According to optB88-vdW, a Pb-for-Al substitution (3-fold site) in hexagonal Sr$_{5}$Al$_{5}$Sn (#187) (1 in 20) has a density of states within about 0.4 eV of the Fermi level of 0.371 states/eV per atom.
At the AM05 level, a La-for-Sr substitution in orthorhombic SrAuAg (#62) (1 in 8) shows a density of states within about 0.4 eV of the Fermi level of 0.416 states/eV per atom.
According to WC, hexagonal Ca$_{2}$Pd$_{6}$Ge$_{3}$ (#189) has a density of states within about 0.4 eV of the Fermi level of 0.477 states/eV per atom.
According to DFT-r2SCAN, a Sn-for-Si substitution in hexagonal Ti$_{5}$Si$_{3}$ (1 in 12) has a density of states within about 0.4 eV of the Fermi level of 0.659 states/eV per atom.
According to DFT-HSE06, a neutral S vacancy (next to 2 Re and 1 V) in V2ReMoS8 (Pmm2) (24-atom cell) (remark: doubtful: the cells may be in different spin or electronic states, so their differences needn't come from the stated change) has a density of states within about 0.4 eV of the Fermi level of 0.204 states/eV per atom.
According to HISS, a neutral Au vacancy in rhombohedral Au (#166) (27-atom cell) (remark: doubtful) has a density of states within about 0.4 eV of the Fermi level of 0.196 states/eV per atom.
According to DFT-PBEsol, orthorhombic AuAg$_{12}$Sn$_{3}$ (#38) has a density of states within about 0.4 eV of the Fermi level of 0.285 states/eV per atom.
At the mTASK level, CaIrGaAl (R3m) shows a density of states within about 0.4 eV of the Fermi level of 0.325 states/eV per atom.